Simulation summary

| formula | case | theory | remark | mean size of the quadrupole coupling C_Q of ¹¹⁵In (over all) [MHz] | mean size of the quadrupole coupling C_Q of ¹¹⁵In (over the 15 bonded to 5 O) [MHz] | mean size of the quadrupole coupling C_Q of ¹¹⁵In (over the 8 bonded to 6 O) [MHz] |
|---|---|---|---|---|---|---|
| amorphous InGaZnO4 of low density (5.53 g/cm³) | 24 In atoms, defect-free, quenched sample 7 | LAK on r²SCAN geometries | such values missed their lab check, which had only other elements; a learned potential made the glass | 217 | 231 | 177 |